First-principles data

formula	system	theory	remark	offset ΔQ of the potential energy curve minima for charge states +1 and 0 [amu^½ Å]	largest atom displacement on changing charge state, +1/0 [Å]
zinc-blende gallium antimonide	V_Sb, total magnetic moment 0 μB for q = +1 and 1 μB for q = 0	DD-r2SCAN	one charge is never the lowest (negative U)	6.56	0.70